Simulation summary

With r2SCAN+rVV10 with HSE06 band edges, we obtain for Zr (10-10) [P6_3/mmc] on AlGaN2 (010) [Pmc2_1] [wurtzite (10-10)] (remark: this method failed a lab check: a barrier's change between two metals on one substrate) a Schottky barrier to the conduction band of 1.98 eV and a Schottky barrier to the valence band of 2.41 eV.

Calculations on Pnma TiSi(001) on C2/m In2Si2O7(110) with r2SCAN+rVV10 with HSE06 band edges (remark: this method failed a lab check: a barrier's change between two metals on one substrate) yield a Schottky barrier to the conduction band of 0.544 eV and a Schottky barrier to the valence band of 4.23 eV.

Calculations on In (110) [I4/mmm] on SrS (100) [Fm-3m] with r2SCAN+rVV10 with HSE06 band edges (remark: this method failed a lab check: a barrier's change between two metals on one substrate) yield a Schottky barrier to the conduction band of 1.25 eV and a Schottky barrier to the valence band of 2.17 eV.

Calculations on Au (110) [Fm-3m] on PbTiO3 (100) [P4mm] with r2SCAN+rVV10 with HSE06 band edges (remark: this method failed a lab check: a barrier's change between two metals on one substrate) yield a Schottky barrier to the conduction band of 1.23 eV and a Schottky barrier to the valence band of 1.63 eV.

With r2SCAN+rVV10 with HSE06 band edges, we obtain for Pd3Te2 (110) [Cmcm] on AlN (10-10) [P6_3mc] (remark: this method failed a lab check: a barrier's change between two metals on one substrate) a Schottky barrier to the conduction band of 3.26 eV and a Schottky barrier to the valence band of 2.39 eV.

As measured, Al on ZnSe has a Schottky barrier for electrons of 0.75 eV (300 K, n-type, highest reported value) and a Schottky barrier for holes of 1.94 eV (interface Fermi level above valence band maximum). Calculations on Fm-3m Al(110) on F-43m ZnSe(110) with r2SCAN+rVV10 with HSE06 band edges (remark: this method failed a lab check: a barrier's change between two metals on one substrate) yield a Schottky barrier to the conduction band of 0.859 eV and a Schottky barrier to the valence band of 1.48 eV.

With r2SCAN+rVV10 with HSE06 band edges, we obtain for 1L GeS on a Ti (10-11) electrode (remark: the sheet didn't stay whole; this method failed a lab check: a barrier's change between two contacts, against spectra) a Schottky barrier to the conduction band of 1.22 eV and a Schottky barrier to the valence band of 1.18 eV.

With r2SCAN+rVV10 with HSE06 band edges, we obtain for I4/mmm In(001) on Pmc21 AlGaN2(100) [wurtzite (11-20)], fit 2 (remark: this method failed a lab check: a barrier's change between two metals on one substrate) a Schottky barrier to the conduction band of 1.76 eV and a Schottky barrier to the valence band of 2.63 eV.